| Formula | Symmetry | Case | Functional | Remark | Result |
|---|---|---|---|---|---|
| ScZrZn2 | - | (010) film, about 14 Å thick ({110} on the underlying cubic axes), with Lu for the outermost Sc | r²SCAN | - | D(E) averaged from about 0.2 eV below to about 0.2 eV above EF 0.746 states/eV per atom |
| Au2SbSn (11-20) surface | R-3m, #166 | 8.1 Å thick film | r2SCAN+SOC | - | D(E) averaged from about 0.2 eV below to about 0.2 eV above EF 0.493 states/eV per atom |
| RuV4W (100) surface | Cmmm, #65 | 10.5 Å thick film | r²SCAN | - | D(E) averaged from about 0.2 eV below to about 0.2 eV above EF 0.825 states/eV per atom |
| PdPt2Sb2 | R-3m, #166 | - | r2SCAN+SOC | - | D(E) averaged from about 0.2 eV below to about 0.2 eV above EF 0.368 states/eV per atom |
| CoFe2Ni3 (010) surface | Cmmm, #65 | 5.2 Å thick film | WC | - | D(E) averaged from about 0.2 eV below to about 0.2 eV above EF 1.006 states/eV per atom; maximum spin magnetic moment on a single atom 3.122 μB |
| IrLi2Si3 (10-10) surface | P6_3/mmc, #194 | 8.6 Å thick film | PBEsol | - | D(E) averaged from about 0.2 eV below to about 0.2 eV above EF 0.312 states/eV per atom |
| Rh2W (001) surface | I4_1/amd, #141 | 5.7 Å thick film | PBEsol | - | D(E) averaged from about 0.2 eV below to about 0.2 eV above EF 1.255 states/eV per atom |
| Pd2GeSi | P21 | (100) surface, 4.9 Å film | HSE06 | - | D(E) averaged from about 0.2 eV below to about 0.2 eV above EF 0.184 states/eV per atom |
| Al2InZn2 | - | (100)-oriented film, roughly 10 angstroms thick, using the ordered phase's crystallographic axes, outermost indium atoms replaced by tin | r²SCAN | doubtful | D(E) averaged from about 0.2 eV below to about 0.2 eV above EF 0.405 states/eV per atom |
| ordered Mg0.75Zn0.25Ga (100) surface | Immm, #71 | 4.5 Å thick film | r²SCAN | doubtful | D(E) averaged from about 0.2 eV below to about 0.2 eV above EF 0.484 states/eV per atom |
| NiPd2Sb6 (11-20) surface | P-31m, #162 | 13.2 Å thick film | HSE06 | - | D(E) averaged from about 0.2 eV below to about 0.2 eV above EF 0.309 states/eV per atom |
| HfSeTa | P4/nmm, #129 | - | vdW-DF3-opt2 | - | D(E) averaged from about 0.2 eV below to about 0.2 eV above EF 0.618 states/eV per atom |